When the (111) surface of L12 Ni3Ga (4.1-Å-thick slab) is calculated with DFT (PBEsol), the average nearest-neighbor distance is 2.420 Å, the height difference between the highest and lowest nuclei in the film is 2.329 Å and the minimum interatomic distance is 2.392 Å.

When the (110) surface of cubic FeIrAl2 (space group Fm-3m, cubic) (8.3-Å-thick slab) is calculated with DFT (PBEsol), the average nearest-neighbor distance is 2.511 Å, the height difference between the highest and lowest nuclei in the film is 6.439 Å and the minimum interatomic distance is 2.495 Å.